First-principles data

formula	symmetry	system	theory	result	experiment
hexagonal Hf2Sc3Sb3	P63/mcm, #193	-	r2SCAN+rVV10	density 8.02 g/cm³; energy above competing phases 29 meV/atom; cohesive energy 5.14 eV/atom; states at Fermi level 0.48 per eV per atom	-
monoclinic Cd2Si2AsP3	C2, #5	-	r2SCAN+rVV10	density 4.30 g/cm³; energy above competing phases 3 meV/atom; cohesive energy 3.50 eV/atom	-
manganochromite (manganese chromite)	-	-	r²SCAN	density 4.97 g/cm³; energy above competing phases -37 meV/atom; cohesive energy 5.43 eV/atom	density = 4.97 g/cm³ (spinel)
Cs4Pt3Hg10	I4/mmm	-	r²SCAN	density 8.87 g/cm³; energy above competing phases 16 meV/atom; cohesive energy 1.76 eV/atom; states at Fermi level 0.40 per eV per atom	-
cubic Laves phase Rh2La	-	-	r²SCAN	density 10.19 g/cm³; energy above competing phases -91 meV/atom; states at Fermi level 0.41 per eV per atom	-
argyrodite-type Ag8SiS6	Pna21, #33	-	r²SCAN	density 6.05 g/cm³; energy above competing phases -24 meV/atom; cohesive energy 3.32 eV/atom	density = 6.124 g/cm³ (orthorhombic, X-ray density)
cubic FeMn2Ge	F-43m, #216	-	r²SCAN	density 7.68 g/cm³; energy above competing phases 88 meV/atom; cohesive energy 3.80 eV/atom; states at Fermi level 0.59 per eV per atom	-
orthorhombic Ag3PS4 (silver thiophosphate)	Pmn21, #31	-	r²SCAN	density 4.66 g/cm³; energy above competing phases -21 meV/atom; cohesive energy 3.24 eV/atom	-
cubic TlSc3C	Pm-3m, #221	-	r²SCAN	density 6.25 g/cm³; energy above competing phases -134 meV/atom; cohesive energy 5.11 eV/atom; states at Fermi level 0.06 per eV per atom	-
Y3Ag4Sn4	C2/m	-	r²SCAN	density 7.63 g/cm³; energy above competing phases 0 meV/atom; cohesive energy 3.90 eV/atom; states at Fermi level 0.22 per eV per atom	-
A15 AlMo3	-	-	r²SCAN	density 8.64 g/cm³; energy above competing phases -128 meV/atom; cohesive energy 5.38 eV/atom; states at Fermi level 0.43 per eV per atom	density = 8.619 g/cm³ (X-ray)
Ag3GeO4	P-1	-	r²SCAN	density 6.29 g/cm³; energy above competing phases 59 meV/atom; cohesive energy 3.71 eV/atom	-
orthorhombic Ho2SeS2	Fddd, #70	-	HSE06	density 5.92 g/cm³; energy above competing phases 3 meV/atom	-
NiNb2Te2O10	P-1	-	r2SCAN+U	density 5.73 g/cm³; energy above competing phases 10 meV/atom	-
cubic Mo4GaSe4S4	F-43m, #216	-	r²SCAN	density 5.76 g/cm³; energy above competing phases -22 meV/atom; cohesive energy 4.48 eV/atom	-
SrRuSi2	Cmcm	-	r²SCAN	density 5.18 g/cm³; energy above competing phases 139 meV/atom; cohesive energy 4.85 eV/atom; states at Fermi level 0.56 per eV per atom	-
orthorhombic Sc2La2O5	Imma, #74	-	r²SCAN	density 5.68 g/cm³; energy above competing phases 88 meV/atom; cohesive energy 6.81 eV/atom; states at Fermi level 0.04 per eV per atom	-
dugganite-type V2Zn3Pb3TeO14	-	-	r2SCAN+rVV10	density 6.42 g/cm³; energy above competing phases -8 meV/atom; cohesive energy 4.76 eV/atom	density = 6.374 g/cm³ (trigonal, polycrystal, X-ray density)
tetragonal InPd2Y2	P4/mbm, #127	-	r²SCAN	density 7.63 g/cm³; energy above competing phases -12 meV/atom; cohesive energy 4.69 eV/atom; states at Fermi level 0.51 per eV per atom	-
cubic PbHgLi2	Fm-3m, #225	-	r2SCAN+rVV10	density 9.13 g/cm³; cohesive energy 2.10 eV/atom; states at Fermi level 0.309 per eV per atom	-
tetragonal Rh3Ti4	I4/mmm, #139	-	r²SCAN	density 7.92 g/cm³; energy above competing phases 26 meV/atom; cohesive energy 5.73 eV/atom; states at Fermi level 0.98 per eV per atom	-
rhombohedral NiMgLa2O6	R-3, #148	-	r2SCAN+U+rVV10	density 6.72 g/cm³; energy above competing phases -18 meV/atom	-
trigonal Nb2SrBa3O9	P-3m1, #164	-	r²SCAN	density 5.86 g/cm³; energy above competing phases 8 meV/atom; cohesive energy 6.25 eV/atom	-
rhombohedral Pd4Y3	R-3, #148	spin polarisation off	r²SCAN	density 7.98 g/cm³; cohesive energy 5.04 eV/atom; states at Fermi level 0.388 per eV per atom	-
monoclinic NiMg5O6	C2/m, #12	-	r²SCAN	density 4.14 g/cm³; energy above competing phases 8 meV/atom; cohesive energy 5.20 eV/atom	-
orthorhombic GaEr2S	Cmcm, #63	-	r2SCAN+rVV10	density 8.53 g/cm³; energy above competing phases -2 meV/atom; states at Fermi level 0.36 per eV per atom	-
Ag2PbO2	C2/c	-	r²SCAN	density 8.55 g/cm³; energy above competing phases -11 meV/atom; cohesive energy 3.48 eV/atom	-
cubic InBiBa2O6	Fm-3m, #225	-	r2SCAN+rVV10	density 7.70 g/cm³; energy above competing phases -34 meV/atom; cohesive energy 4.89 eV/atom	-
cubic CoMn7	Im-3m, #229	-	r²SCAN	density 6.61 g/cm³; energy above competing phases 66 meV/atom; cohesive energy 3.44 eV/atom; states at Fermi level 0.85 per eV per atom	-
orthorhombic Ni7Ge4	Imm2, #44	-	r²SCAN	density 8.80 g/cm³; energy above competing phases 26 meV/atom; cohesive energy 4.60 eV/atom; states at Fermi level 0.52 per eV per atom	-
monoclinic Rh3NdH6	Cm, #8	-	r²SCAN	density 8.68 g/cm³; energy above competing phases 57 meV/atom; states at Fermi level 0.27 per eV per atom	-
zinc aluminate spinel	Fd-3m, #227	-	r²SCAN	density 4.62 g/cm³; energy above competing phases -66 meV/atom; cohesive energy 5.76 eV/atom	density = 4.607 g/cm³ (spinel, X-ray density from cell)